Task: estimate the r²SCAN result for a (1 0 0)-oriented surface of K₂NbO₆Sb in Fm3̄m, No. 225.
Answer: ionization energy 4.75 eV

Task: estimate the r²SCAN result for the (31-1) surface of HfTi2O6 in P21/c.
Answer: ionization energy 7.49 eV